| formula | space group | system | method | remark | result |
|---|---|---|---|---|---|
| pristine amorphous Al2O3 surface | - | reaction Al* + CH3OH(g) → Al(OCH3)* + H* (on O) at a top Al atom (originally bonded to 3 O), 1.11 nm² cell | HSE06-D3(BJ)//r2SCAN+rVV10 | not checked against measurements; one patch of a glass that a learned potential made | reaction energy of the ligand's uptake -1.94 eV |
| gas-phase dissociation SnMe2Et → SnMe2 + C2H5 | - | - | r2SCAN-D4//ωB97X-D3(BJ) | not checked against measurements | bond dissociation energy at 0 K 1.40 eV |
| amorphous InGaZnO4 with a low mass density of 4.75 g cm⁻³ | - | Zn atom (bonded to 4 O; 2.89 Å from the defect) at interstitial H (charge +1; as a hydroxyl; nearest metals In at 2.5 Å, In at 2.6 Å, In at 2.7 Å, Zn at 2.9 Å and Ga at 3.2 Å) | r2SCAN meta-GGA | not checked against measurements; a learned potential made the glass; without the cell's charged background, about 0.2 eV higher per unit of positive charge; with the core hole its sign may differ | initial-state Zn 1s binding-energy shift (relative to its element's mean in the defect-free film) 0.46 eV; initial-state Zn 1s binding-energy shift (relative to the same atom without the defect) 0.11 eV |
| manganese interstitial embedded in the layer of an unsupported 2H-WSe2 monolayer | - | - | dielectric-dependent range-separated hybrid r2SCAN | the same atoms are lower as another defect; such values missed their lab check | transition level above valence band (+1/0) 0.88 eV; transition level below conduction band (+1/0) 1.69 eV; transition level relative to the vacuum level (+1/0) -4.88 eV; transition level above valence band (0/-1) 2.02 eV; transition level below conduction band (0/-1) 0.55 eV; transition level relative to the vacuum level (0/-1) -3.74 eV |
| clean (110) surface of tungsten | - | reaction HfCp(NMe2)3 → Hf(C5H5)(NMe2)2* + NMe2* (HfCp(NMe2)3 = (cyclopentadienyl)tris(dimethylamido)hafnium) at a full inhibitor layer of methanesulfonic acid (bound by MeSO3H → CH3SO3* + ½ H2; 6.1 per nm²), less one molecule per cell,, 1.48 nm² cell, gas at 10 Pa | transition-state theory on rev-vdW-DF2//r2SCAN+rVV10 | not checked against measurements; a lower path may exist; from a constrained structure, not a true saddle; the final products' energy is unknown; the inhibitors move aside, over an unknown barrier; with estimated vibrations | log10 of the net rate per site in s⁻¹, ignoring competing reactions (150 °C) -73.2; log10 of the net rate per site in s⁻¹, ignoring competing reactions (250 °C) -60.6; log10 of the net rate per site in s⁻¹, ignoring competing reactions (350 °C) -52.0 |
| Ir_5 on Si(111) terminated with 1 ML CH3, counted as one CH3 per top Si atom | - | lowest form found, unreacted with the surface | rev-vdW-DF2 | the same calculation in r2SCAN+rVV10 missed its lab check; rests on an intact structure that is metastable against reacting with the surface | energy per atom relative to the bulk metal 3.53 eV; binding energy per atom against free atoms (positive if bound) 4.18 eV; energy to split into adsorbed clusters of 3 and 2 atoms 5.02 eV |
| gaseous InS⁻ | - | singlet, anion of: indium monosulfide | ωB97X-D3(BJ) | - | zero-point energy 0.026 eV; harmonic wavenumber 420 cm-1 |
| reactant-side complex on the gas-phase abstraction pathway from TaF5 + H to TaF4 + HF | - | doublet | r2SCAN-D4//ωB97X-D3(BJ) | not checked against measurements; strong spin-orbit coupling is left out | enthalpy at 298 K relative to the separated reactants 0.3 kJ/mol |
| single Mo adatom on S-covered Ru(0001) (θ_S = 0.25 ML) | - | - | DFT (PBEsol) | the same calculation in r2SCAN+rVV10 missed its lab check on metal adatoms; the added element's arrangement is assumed | adsorption energy from the free atom (negative if bound) -5.960 eV |
| bare C54-TiSi2(001) | - | Cl atom (bonded to Mo, and to Ti of the surface; one of 2 alike) of intact adsorbed MoO2Cl2, coverage 0.64 per nm² | PBEsol ΔSCF on r2SCAN+rVV10 geometries | its lab check passed, but had no case like this; the thin slab distorts; the surface is metastable, as it has a lower form; partly dissociated, with a bond stretched by over 18%; at best metastable, as a reacted form is lower | core-level Cl 2p3/2 binding energy (from the Fermi level, calibrated to one measured line) 198.69 eV |
| gas-phase dissociative ionization e⁻ + GaH2Me → GaH2⁺ + CH3 + 2 e⁻ | - | - | B2GP-PLYP-D3(BJ)//ωB97X-D3(BJ) | not checked against measurements | thermochemical threshold energy at 0 K 10.13 eV |
| thermal ALD of RuSi on Ru/Si-terminated CsCl-type RuSi(110) from Ru(tmm)(CO)3, then SiCl4, then H2 | - | doses: 10 Pa for 2 s then 100 Pa for 10 s then 100 Pa for 10 s, with 5 s purges, tmm: trimethylenemethane | a mean-field microkinetic model on r2SCAN+rVV10//rev-vdW-DF2 (worse than guessing on published processes) | this model missed its lab check; the model has no sink for the precursor's carbon, so any that stays limits growth; some by-products' volatility is assumed; self-limited growth, off the film's composition | net Ru growth per cycle (400 °C) 0.25 atoms/nm²; net Si growth per cycle (400 °C) 0.37 atoms/nm² |
| amorphous Si3N4 film surface with NH2 and NH site densities of 4.3 and 4.3 nm⁻², respectively | - | reaction [C3H4F3S]* + MoCl5 → Cl* + [C3H4F3S]MoCl4 at a full inhibitor layer of CF3C2H4SH (bound by CF3C2H4SH + NH2* → C3H4SF3* + NH3; 3.4 per nm²), 1.16 nm² cell | rev-vdW-DF2//r2SCAN+rVV10 | not checked against measurements; its edge-sharing tetrahedra may be unusually reactive; one patch of a glass that a learned potential made; the separated products may be too high; the slab has a lower form | reaction energy (from the separated reactants to the separated products) -0.37 eV |
| orthorhombic diantimony triselenide | Pnma | P replacing Sb (PSb), on the 4c site with 6 Se neighbours at a mean 2.95 Å | HSE06 hybrid DFT | a charge may not be stable; a further charge may be stable | lowest stable charge -2 e |
| bare TiN(100) slab | - | reaction MoO2Cl2 → MoO2Cl* + Cl* at a full inhibitor layer of HCOOH (bound by HCOOH → CHO2* + ½ H2; 5.6 per nm²), 1.78 nm² cell | rev-vdW-DF2//r2SCAN+rVV10 | not checked against measurements; other bonds change too; the inhibitors move aside, over an unknown barrier | reaction energy (from the separated reactants to the adsorbed products) 0.14 eV |
| α-cristobalite SiO2(101) with 4.9 single silanols per nm² | - | gain peak (mostly the antisymmetric deformation of CH3 bonded to N) in the infrared difference spectrum (after less before, reacting groups only, field normal to the surface, 20 cm-1 line width) of the step O-H* + SiMe2(NMe2)2 → O-SiMe(NMe2)2* + CH4, 1.6 nm² cell | r2SCAN+rVV10 | such values missed their lab check in r2SCAN+rVV10; the product may have lower forms | harmonic wavenumber 1493 cm-1 |
| Mo3Al | Pm-3n | Al vacancy | RPBE + defect scattering theory | not checked against measurements | residual resistivity in the dilute limit 6.52 μΩ cm per at.% |
| wurtzite-structure GaN containing 25 at.% calcium and 12.5 at.% tantalum relative to total cations | - | stress-free, one quasi-random Ga30Ca12Ta6N48 cell | r2SCAN meta-GGA | not checked against measurements | longitudinal sound speed along c at open circuit 5.20 km/s |
| oxygen vacancy in amorphous In–Ga–Zn–O (In:Ga:Zn = 1:3:6) | - | 154-atom sample no. 2, Fermi level at the conduction band minimum, against ½O2 | DD-PBE0 | a learned potential made the glass; not checked against measurements; corrected for the glass's own relaxation | lowest formation energy plus long-range migration barrier (charge +2) 5.18 eV |
| gaseous RhF(CO)2 | - | name: dicarbonylfluororhodium | ωB97M-V//ωB97X-D3(BJ) | - | root-mean-square radius of the extra electron's orbital in the relaxed anion 1.8 Å |
| reaction SiOCH(CH2N(CH3)2)(CH3)* → dmap* + Si* on Ni/Si-terminated NiSi(111) | - | dmap: 1-dimethylamino-2-propoxide | harmonic transition-state theory on rev-vdW-DF2 | this method missed its lab check on barriers; a lower path, on which other bonds change too, may exist; a much lower path may exist | log10 of the forward rate constant in s⁻¹ (200 °C) 0.9; log10 of the forward rate constant in s⁻¹ (300 °C) 3.0; log10 of the forward rate constant in s⁻¹ (400 °C) 4.5; log10 of the backward rate constant in s⁻¹ (300 °C, per site at unit coverages) 1.0 |
| gaseous borazine | - | - | binary-encounter-Bethe (BEB) theory on Hartree-Fock orbitals with an ωB97M-V threshold | not checked against measurements | total electron-impact ionization cross section at 100 eV 11.8 Å²; total electron-impact ionization cross section at 200 eV 9.49 Å²; total electron-impact ionization cross section at 500 eV 5.62 Å²; total electron-impact ionization cross section at 1000 eV 3.42 Å² |
| surface reaction CH3C(CH)CH3_ads → CH3C(CH)CH2_ads + H_ads on single-crystal Cu(111) | - | - | optB88-vdW//rev-vdW-DF2 | the same calculation in rev-vdW-DF2 missed its lab check | activation barrier from the adsorbed reactant 1.17 eV |
| amorphous In-Ga oxide (In:Ga = 1:5) | - | O atom (bonded to 3 Ga; 3.97 Å from the defect) at interstitial H (charge +1; as a hydroxyl; nearest metals Ga at 2.5 Å, Ga at 2.5 Å, Ga at 2.7 Å, Ga at 2.8 Å and Ga at 3.1 Å) | LAK on r2SCAN geometries | such values missed their lab check; a learned potential made the glass | quadrupole coupling C_Q of ¹⁷O 4.91 MHz |
| rearranged, fluorinated (10-10) surface of wurtzite ZnO with fluorine on it, after exchange of 4.5 oxygen atoms per square nanometer for 2 F each | - | 1.34 nm² cell | RPBE//r2SCAN+rVV10 | a rebuilt layer, which a real surface needn't reach | shift of the vacuum level from the unmodified surface (against the potential deep in the slab) -0.14 eV |
| gaseous AgCl | - | name: silver monochloride | binary-encounter-Bethe (BEB) theory on Hartree-Fock orbitals with an ωB97M-V threshold | not checked against measurements; Hartree-Fock's electronic state may differ from DFT's | total electron-impact ionization cross section at 70 eV 8.85 Å²; total electron-impact ionization cross section at 100 eV 8.60 Å²; total electron-impact ionization cross section at 200 eV 6.95 Å²; total electron-impact ionization cross section at 500 eV 4.20 Å²; total electron-impact ionization cross section at 1000 eV 2.59 Å² |
| gas-phase reaction HfCl3(OEt) → HfHCl3 + MeCHO | - | - | r2SCAN-D4//PBE0-D3(BJ) | not checked against measurements; the saddle lies below the separated products | activation enthalpy at 298 K (one step) 213.5 kJ/mol |
| 0.781 at.% Ge-substituted Si (Fd-3m, impurity density 3.9×10²⁰ cm⁻³) | - | periodic array of neutral dopants, at the undoped r2SCAN lattice, no spin-orbit coupling | r2SCAN meta-GGA | not checked against measurements | shift of the valence band edge on doping (aligned at the host's cores) 0.005 eV; spectral weight kept by the valence band edge 100 %; share of the valence band edge on Ge 1.3 %; shift of the conduction band edge on doping (aligned at the host's cores) 0.002 eV; spectral weight kept by the conduction band edge 100 %; share of the conduction band edge on Ge 0.9 % |
| clean iridium (111) surface | - | reaction MoO2Cl2 → MoO2Cl* + Cl* (dissociative adsorption), 1.02 nm² cell | rev-vdW-DF2//r2SCAN+rVV10 | not checked against measurements | reaction energy (from the separated reactants to the product) -2.02 eV; reaction energy (from the separated reactants to the product, at the best site found) -2.07 eV |
| (100) facet of HfF4 | - | reaction Hf(hfac)4* → Hf vacancy + Hf(hfac)4(g) at a top Hf atom (originally bonded to 6 F), 1.52 nm² cell | HSE06-D3(BJ)//r2SCAN+rVV10 | not checked against measurements; a state may be metastable; crowded by its periodic images | desorption energy of the etch product 1.00 eV |
| rock-salt zirconium(IV) carbide | Fm-3m | r2SCAN structure | PBEsol + Boltzmann transport with a constant mean free path | not checked against measurements | transverse orbital magnetoresistance Δρ/ρ (averaged over three axes, with field times mean free path at 100 T nm) 1.9 %; transverse orbital magnetoresistance Δρ/ρ (averaged over three axes, with field times mean free path at 1000 T nm) 77 %; longitudinal orbital magnetoresistance Δρ/ρ (averaged over three axes, with field times mean free path at 100 T nm) 0.29 %; longitudinal orbital magnetoresistance Δρ/ρ (averaged over three axes, with field times mean free path at 1000 T nm) 4.2 % |
| hexagonal La2O3 | P-3m1 | interstitial N | r2SCAN meta-GGA | the guest may have taken a host atom's site | distance from the N atom to its nearest neighbour, La (charge -3) 2.66 Å |